Simulation summary

At the Boltzmann equation in r²SCAN+U+rVV10 level, MoOF3 in Cm (remark: without scattering by spins) shows a lattice thermal conductivity in its worst direction at 300 K by the Boltzmann equation in r2SCAN+U of 1.34 W/(m K), a ratio of the best direction's lattice thermal conductivity to the worst's at 300 K by the Boltzmann equation in r2SCAN+U of 4.71 and a mean lattice thermal conductivity in r2SCAN+U with dispersion forces at 300 K of 4.5 W/(m K).